First-principles data

When the (0001) face of Nb₂O₃ [R3̄] (9.6 Å thick layer) is calculated with vdW-DF3-opt2, the CBM depth below vacuum is 4.7 eV.

We ran r²SCAN on the (110) face of CdSr₂PAs [Cmc2₁] (12.6 Å thick layer) and found that its CBM depth below vacuum is 2.0 eV.

When the (110) face of GaInSb₂ [Pmc2₁] (3.9 Å thick layer) is calculated with r²SCAN, the CBM depth below vacuum is 3.6 eV.

When Sb_Se in a sheet of Sn₂S₃Se (1/6 substitution) is calculated with PBEsol (remark: doubtful), the CBM depth below vacuum is 5.9 eV.

When a (001) film of FeF₂ (ca. 10 Å thick, outermost fluorine exchanged for bromine) is calculated with PBEsol, the CBM depth below vacuum is 5.4 eV.

We ran HSE06 on the (110) face of NiK₂O₂ [I4/mmm] (11.1 Å thick layer) and found that its CBM depth below vacuum is 1.3 eV.

When the (010) face of GaCuBeSe₃ [Cm] (3.8 Å thick layer) is calculated with PBEsol, the CBM depth below vacuum is 3.8 eV.

We ran HISS+SOC on the (010) face of Bi₂CaO₄ [Fdd2] (6.0 Å thick layer) and found that its CBM depth below vacuum is 2.8 eV.

We ran r²SCAN on the (100) surface of BaSrCrO4 [P21/m] (11.1 Å film) and found that its CBM depth below vacuum is 2.3 eV.

We ran LDA on a (0001) film of LaBr₃ (ca. 11 Å thick, outermost bromine exchanged for chlorine) and found that its CBM depth below vacuum is 3.2 eV.

We ran r2SCAN+rVV10 on the (010) face of CaH₂PbO₂Br₂ [Cm] (5.8 Å thick layer) and found that its CBM depth below vacuum is 3.1 eV.

We ran PBEsol+D3 on the (100) face of InBiO₃ [Pna2₁] (8.9 Å thick layer) and found that its CBM depth below vacuum is 3.8 eV.

We ran PBEsol on the (101̄0) face of YPo [Fm3̄m] (5.1 Å thick layer) and found that its CBM depth below vacuum is 3.5 eV.

When a sheet of In₂Ca₂S₅ [P3̄m1] (2-layer slab) is calculated with r2SCAN+D3(BJ), the CBM depth below vacuum is 4.7 eV.

We ran r²SCAN on the (112̄0) face of CaCsSbBr₆ [P312] (3.7 Å thick layer) and found that its CBM depth below vacuum is 4.1 eV.

We ran mTASK on the (001) face of AlAuS₂ [C2/c] (11.7 Å thick layer) and found that its CBM depth below vacuum is 2.8 eV.

We ran r²SCAN on the (001) surface of alpha-cristobalite GeO2 [P41212] (7.2 Å film) and found that its CBM depth below vacuum is 5.6 eV.

When the (101̄0) face of SnPbS₂ [P3̄m1] (4.7 Å thick layer) is calculated with HISS, the CBM depth below vacuum is 3.9 eV.

We ran PBEsol on the (111) face of ceria (CeO₂) (12.5 Å thick layer) and found that its CBM depth below vacuum is 4.4 eV. As measured, CeO2 (Fm-3m) has an electron affinity of 4 eV (from conduction band minimum versus vacuum).

We ran WC on the (010) surface of Hg2ZnS3 [Cmc21] (3.5 Å film) and found that its CBM depth below vacuum is 4.2 eV.

When the (11-20) surface of Pb2SeTe [R3m] (6.5 Å film) is calculated with HSEsol, the CBM depth below vacuum is 3.5 eV.

When the (100) face of RbCl₂ [I4/mmm] (11.2 Å thick layer) is calculated with r2SCAN+SOC, the CBM depth below vacuum is 3.4 eV.

When a (001) film of PbLiCsSe₂ (ca. 10 Å thick, in the ordered crystal's own setting, outermost Cs sites occupied by Rb) is calculated with LDA, the CBM depth below vacuum is 2.8 eV.

When the (010) face of BaSiTe₃ [P1̄] (7.7 Å thick layer) is calculated with HSE12, the CBM depth below vacuum is 3.5 eV.